ωB97M-V without VV10//ωB97X-D3(BJ) run on gaseous Mo(EtCp)H2, name: (ethylcyclopentadienyl)dihydridomolybdenum finished: electric dipole moment = 3.65 D
ωB97M-V//r2SCAN+rVV10 run on amorphous Al2O3 surface with an OH density of 7.2 nm⁻², reaction HCOOH → CHO2* + H*, simulation cell cross-section 1.11 nm² (remark: not checked against measurements; one patch of a glass that a learned potential made; the slab has a lower form) finished: final-state energy with products adsorbed, relative to reactants at infinite separation = -1.32 eV
HISS run on oxygen vacancy in amorphous Ga2O3, 180-atom cell, configuration 8, Fermi energy at the conduction band edge, ½O2 reference (remark: a learned potential made the glass; not checked against measurements) finished: defect formation energy at the lowest-energy site, q = +2 = 5.41 eV, defect formation energy at the lowest-energy site, q = 0 = 3.29 eV
HSE run on wurtzite gallium mononitride, nitrogen self-interstitial, charge 0, spin 1/2, about Cs symmetry, nucleus: N with 1 N at 1.34 Å and 2 Ga at 1.89 Å, part of the defect, 1.34 Å from the atom with the most spin finished: nitrogen-14 hyperfine interaction tensor eigenvalue closest to zero = -8.97 MHz, ¹⁴N HFC principal value Aii (second largest in magnitude) = -9.31 MHz, largest-magnitude principal value of the ¹⁴N hyperfine tensor = 26.7 MHz, core-polarization contribution to the ¹⁴N isotropic hyperfine coupling constant = -11.0 MHz
LAK on r2SCAN geometries run on a-InGaZnO4 cooled at a rate of 3 × 10¹² K/s, O atom (bonded to 1 In, 1 Ga and 1 Zn at 1.85 to 2.09 Å), sample 1, generated by quenching, no defect introduced (remark: such values missed their lab check; a learned potential made the glass) finished: electric quadrupole coupling constant C_Q of the O-17 nucleus = 5.04 MHz
PBEsol with a finer k-mesh on r2SCAN+rVV10 geometries run on metal–ferroelectric–metal stack (P4mm BaTiO3 (001) film, NiAl (001) electrodes with Ni termination, short-circuited), film: 17 cation layers, termination: TiO2, electrodes: NiAl (CsCl prototype) strained to the film, model: abrupt single-domain (remark: the same calculation in r2SCAN+rVV10 missed its lab check; carriers spilled into the film in r2SCAN+rVV10, so barriers and fields reflect a pinned band edge, not the interface; includes any change in the interface's bonding) finished: change in electron Schottky barrier height on polarization reversal (P away from minus toward the electrode) = 0.33 eV
r2SCAN-D4//ωB97X-D3(BJ) run on the gas-phase abstraction TaI5 + SiH3 → TaI4 + SiH3I (remark: the same calculation in ωB97M-V missed its lab check on transition metals' reaction enthalpies; strong spin-orbit coupling is left out) finished: ΔH_rxn at 298 K = -118.3 kJ mol⁻¹
r²SCAN run on amorphous multicomponent oxide with In, Ga and Zn cations in a mole ratio of 1:4:1, O atom (bonded to 3 Ga; to 1 In and 3 Ga without the defect; 3.33 Å from the defect) at interstitial H (charge -1; as a hydroxyl; nearest metals Ga at 2.6 Å, In at 2.7 Å, In at 2.8 Å, In at 2.9 Å and Zn at 2.9 Å) (remark: such values missed their lab check; a learned potential made the glass; metals trap two of the electrons, and in HSE06 such forms are almost never as stable as charge +1; includes a lasting rearrangement of the glass) finished: electric quadrupole coupling constant C_Q of the O-17 nucleus = 5.72 MHz, electric field gradient asymmetry parameter = 0.25